Rb2HgSnTe4 (space group I-42m); r²SCAN+rVV10 (remark: without LO-TO splitting); highest-frequency Γ mode without LO–TO splitting 189 cm^-1
BaSc(PO4)2 (space group P-3m1); r2SCAN (remark: has imaginary modes; without LO-TO splitting); highest-frequency Γ mode without LO–TO splitting 1042 cm^-1
MnAl₂TiO₆ (space group R3, no. 146); r²SCAN+U (remark: without LO-TO splitting); highest-frequency Γ mode without LO–TO splitting 719 cm^-1
BaNdGaO₄ (space group P2₁2₁2₁, no. 19); r2SCAN (remark: without LO-TO splitting); highest-frequency Γ mode without LO–TO splitting 706 cm^-1
K4PdP2S8 (space group P-1); r²SCAN+rVV10 (remark: without LO-TO splitting); highest-frequency Γ mode without LO–TO splitting 599 cm^-1
PdSnS3 (space group C2/m); r²SCAN+rVV10 (remark: without LO-TO splitting); highest-frequency Γ mode without LO–TO splitting 387 cm^-1
BaS₃O₉ (space group P2₁, no. 4); r2SCAN (remark: without LO-TO splitting); highest-frequency Γ mode without LO–TO splitting 1332 cm^-1
MgW₂O₆ (space group Pmn2₁, no. 31); r²SCAN+U (remark: without LO-TO splitting); highest-frequency Γ mode without LO–TO splitting 864 cm^-1